First-principles data

formula	system	functional	remark	result
amorphous-phase Si₄O₅N₂	one CO2 molecule, at the bottleneck of one cell, ring of 7 Si, 3 N and 4 O atoms, centered 2.2 Å from the nearest atom of the unperturbed glass, shortest contact O–O 2.42 Å	r2SCAN on r2SCAN+rVV10 geometries	not checked against measurements; a learned potential made the glass; for the intact gas, which may also react with the glass	activation energy of permeability (peak of the lowest-barrier path across the glass, gas-phase reference) 2.94 eV; diffusion activation energy ED (maximum along the most favourable pathway through the glass, measured from the most stable site) 3.02 eV
H abstraction from adsorbed SiH₃OC(CH₃)(CHC(CH₃)(O)), giving SiH₂OC(CH₃)(CHC(CH₃)(O))* + H*, on Ru(10-15)	-	RPBE//rev-vdW-DF2	it probably has a faster way to split; no saddle, as the path falls straight to the products; a reactant or product has no intact minimum	E_max of the proposed path vs. gas-phase reactant -0.38 eV